formula; theory; remark; result
film of F-43m GaP(111)B on P-6m2 GaSe(0001); r2SCAN+rVV10; -; "work of separation 0.38 J/m²; shortest distance across 2.54 Å; interface dipole 0.85 eV"
film of P63/m Ti3Se4(10-10) on Pmmn RuB2(001); r2SCAN+rVV10; -; "work of separation 2.18 J/m²; shortest distance across 2.21 Å; contact potential 0.06 eV"
Pmn21 Ag3PS4(010) on Fm-3m CaF2(111); r2SCAN+rVV10; -; "work of separation 0.36 J/m²; shortest distance across 2.60 Å; interface dipole 0.45 eV"
I41md TaP(101) on Pmmn Ag3Sn(100); r2SCAN+rVV10; -; "work of separation 2.04 J/m²; shortest distance across 2.43 Å; contact potential 0.17 eV"
film of P63/mmc Zn(0001) on F-43m SiGe(110); r2SCAN+rVV10; this method failed a lab check: work of separation; work of separation 1.32 J/m²
film of Fm-3m Cu(110) on P21/m MoTe2(001); r2SCAN+rVV10; -; "work of separation 1.23 J/m²; shortest distance across 2.56 Å; contact potential -0.21 eV"
I4/mmm La2BiO2(103) on Pbcn FeAl3Si2(100); r2SCAN+rVV10; -; "work of separation 1.25 J/m²; shortest distance across 1.80 Å; contact potential -1.10 eV"
Pm-3m LaCd(110) on P-4m2 InGaSb2(100) [zincblende (110)]; r2SCAN+rVV10; this method failed a lab check: work of separation; work of separation 1.54 J/m²
Fddd Ag2SO4(011) on Fm-3m ThO2(110); r2SCAN+rVV10; -; "work of separation 1.51 J/m²; shortest distance across 2.20 Å; interface dipole 2.06 eV"
R-3m Pt2Te3(0001) on R-3 CaSnF6(01-12); r2SCAN+rVV10; this method failed a lab check: work of separation; work of separation 0.20 J/m²
film of Fm-3m Co(100) on Cmcm HfSi2(010); r2SCAN+rVV10; -; "work of separation 5.29 J/m²; shortest distance across 2.33 Å; contact potential -0.06 eV"
P31c Ge3N4(10-10) on P4/nmm NdOBr(001); r2SCAN+rVV10; -; "work of separation 0.32 J/m²; shortest distance across 2.71 Å; interface dipole 1.01 eV"